Calculated properties

Q: What does r2SCAN+rVV10 give for a C atom (bonded to 2 H, O and C; C-O 1.47 Å, C-C 1.50 Å; one of 3 alike) of intact adsorbed Si(OEt)4 on HfO<sub>2</sub>(-111) (monoclinic, fluorinated, F coverage 18.3 nm⁻²) (coverage 0.76 per nm²) (remark: the surface is metastable, as it has a lower form; a bond of the surface opens)?
A: The shortest bond length C-H is 1.08 Å, the longest bond length C-H is 1.09 Å and the height above the adsorbate-free surface's top heavy atom is 2.0 Å.

Task: estimate the r2SCAN+rVV10 result for a C atom (bonded to 3 H and N; C-N 1.47 Å; one of 3 alike) of intact adsorbed Zr(NEtMe)4 on OH-terminated m-ZrO<sub>2</sub>(-111) (4.5 bridging OH nm⁻²) (coverage 0.75 per nm²) (remark: a bond of the surface opens).
Answer: shortest bond length C-H 1.09 Å, longest bond length C-H 1.10 Å and height above the adsorbate-free surface's top heavy atom 1.4 Å

Q: What does r2SCAN+rVV10 give for a C atom (bonded to 2 H, N and C; one of 2 alike) of intact adsorbed trimethyl(pyrrolidino)silane on bare W(110) (coverage 0.88 per nm²)?
A: The shortest bond length C-H is 1.09 Å, the longest bond length C-H is 1.11 Å, the bond length C-N is 1.51 Å, the bond length C-C is 1.52 Å and the height above the adsorbate-free surface's top heavy atom is 3.0 Å.

Q: What does r2SCAN+rVV10 give for a C atom (in C4H10AlO; bonded to 3 H and Al) of reacted AlMe2(OiPr) (split into C4H10AlO (on Cu and O) and CH3 (on O)) on bare (111) face of Cu<sub>2</sub>O (coverage 0.81 per nm²) (remark: another termination may be more stable; the surface is metastable, as it has a lower form; includes a rearrangement of the slab; other products may be lower)?
A: The shortest bond length C-H is 1.09 Å, the longest bond length C-H is 1.10 Å, the bond length C-Al is 1.95 Å and the height above the adsorbate-free surface's top heavy atom is 2.3 Å.

Task: estimate the r2SCAN+rVV10 result for a C atom (in a molecule with no bond to the surface; bonded to 3 H and N; one of 4 alike) of intact adsorbed Mo(NtBu)2(NMe2)2 on (0001)-oriented α-Al<sub>2</sub>O<sub>3</sub> with its surface hydroxylated to 15.3 bridging OH per nm² (coverage 0.73 per nm²).
Answer: shortest bond length C-H 1.09 Å, longest bond length C-H 1.10 Å, bond length C-N 1.45 Å and height above the adsorbate-free surface's top heavy atom 3.1 Å

Task: estimate the r2SCAN+rVV10 result for a C atom (in C8H21N2Sn; bonded to 3 H and C; one of 3 alike) of the adsorbed product of the step O-H* + Sn(tBu)(NMe2)3 → O-Sn(tBu)(NMe2)2* + HNMe2 on α-cristobalite SiO<sub>2</sub>(101) with 4.9 Q³ silanols/nm² (coverage 0.61 per nm²) (remark: the product may have lower forms).
Answer: shortest bond length C-H 1.09 Å, longest bond length C-H 1.10 Å, bond length C-C 1.53 Å and height above the adsorbate-free surface's top heavy atom 1.7 Å

Task: estimate the r2SCAN+rVV10 result for a C atom (bonded to 2 H and 2 C; one of 2 alike) of intact adsorbed Ru(EtCp)2 on clean Pd(111) surface (coverage 0.95 per nm²) (remark: partly dissociated, with a bond stretched by over 18%).
Answer: shortest bond length C-H 1.10 Å, longest bond length C-H 1.11 Å, shortest bond length C-C 1.51 Å, longest bond length C-C 1.52 Å and height above the adsorbate-free surface's top heavy atom 2.9 Å

Q: What does r2SCAN+rVV10 give for a C atom (bonded to 3 H and N; one of 4 alike) of intact adsorbed Hf(NEtMe)4 on bare C54-TiSi2(001) (coverage 0.64 per nm²) (remark: the thin slab distorts; the surface is metastable, as it has a lower form)?
A: The shortest bond length C-H is 1.09 Å, the longest bond length C-H is 1.10 Å, the bond length C-N is 1.48 Å and the height above the adsorbate-free surface's top heavy atom is 2.9 Å.

Task: estimate the r2SCAN+rVV10 result for a C atom (in C4H11O3P; bonded to 2 H, C and P) of reacted BuPO3H2 (bonded to the surface, from which Cl came loose) on Cl-covered Si(100)-p(2×1) with all dimers doubly occupied (one Cl per dimer Si) (coverage 0.42 per nm²) (remark: other products may be lower).
Answer: shortest bond length C-H 1.09 Å, longest bond length C-H 1.10 Å, bond length C-C 1.53 Å, bond length C-P 1.77 Å and height above the adsorbate-free surface's top heavy atom 2.4 Å

Task: estimate the r2SCAN+rVV10 result for a C atom (bonded to 3 H and Al; C-Al 1.97 Å) of intact adsorbed AlMe2Cl on clean (101)-oriented anatase-type TiO<sub>2</sub> surface (coverage 0.86 per nm²).
Answer: shortest bond length C-H 1.09 Å, longest bond length C-H 1.10 Å and height above the adsorbate-free surface's top heavy atom 1.8 Å

Q: What does r2SCAN+rVV10 give for a C atom (in C3H9Si; bonded to 3 H and Si; one of 3 alike) of reacted SiMe3Cl (split into C3H9Si (on O) and Cl (on Ga)) on clean (010) surface of β-Ga<sub>2</sub>O<sub>3</sub> (coverage 0.73 per nm²) (remark: the surface is metastable, as it has a lower form; other products may be lower)?
A: The shortest bond length C-H is 1.09 Å, the longest bond length C-H is 1.10 Å, the bond length C-Si is 1.87 Å and the height above the adsorbate-free surface's top heavy atom is 2.0 Å.

Task: estimate the r2SCAN+rVV10 result for a C atom (bonded to 3 H and N; one of 2 alike) of intact adsorbed SiMe3(NMe2) on bare zinc-blende ZnS(110) (coverage 0.82 per nm²).
Answer: shortest bond length C-H 1.09 Å, longest bond length C-H 1.10 Å, bond length C-N 1.48 Å and height above the adsorbate-free surface's top heavy atom 1.9 Å